Al7InO12 [Pm]
functional: r²SCAN+rVV10
electron effective mass m*: 0.41 m_e

tetragonal AgIn4AlTe8 [P-42m]
functional: mBEEF
electron effective mass m*: 0.14 m_e

tetragonal ScAl4Sb5 [I-4]
functional: r²SCAN+SOC
remark: doubtful
electron effective mass m*: 0.66 m_e

tetragonal YAgOSe [P4/nmm]
functional: rMS-RPBEl
electron effective mass m*: 0.23 m_e

rhombohedral AlGeTe [R-3m]
functional: r²SCAN+D3(BJ)
electron effective mass m*: 0.09 m_e

monoclinic Li2SiSeS2 [Cc]
functional: r²SCAN+D3(BJ)
remark: doubtful
electron effective mass m*: 0.46 m_e

rhombohedral KLaSTe [R3m]
functional: r2SCAN
electron effective mass m*: 0.67 m_e

orthorhombic SrGeSn2O6 [Imm2]
functional: PBEsol
remark: doubtful: this method may have relaxed the cell to another structure than the given one
electron effective mass m*: 0.86 m_e

YScCu2O2Te2 [P4mm]
functional: r2SCAN
electron effective mass m*: 1.11 m_e

monoclinic strontium metaplumbate (SrPbO3) [C2/m]
functional: PBEsol
electron effective mass m*: 0.31 m_e

RbAgS [P4/nmm]
functional: r2SCAN
electron effective mass m*: 0.23 m_e

CsAsTe2 [R3m]
functional: r2SCAN
electron effective mass m*: 0.14 m_e

monoclinic In3YSb2Se6 [Cm]
functional: LDA
remark: doubtful
electron effective mass m*: 0.27 m_e

tetragonal In2Al2PSb3 [P-4m2]
functional: r2SCAN
electron effective mass m*: 0.08 m_e

tetragonal BeZnSn2As4 [I-4]
functional: BEEF-vdW
remark: doubtful: the gap is so narrow that the bands may be inverted
electron effective mass m*: 0.02 m_e

SnHf4O9 [C2]
functional: AM05
electron effective mass m*: 1.74 m_e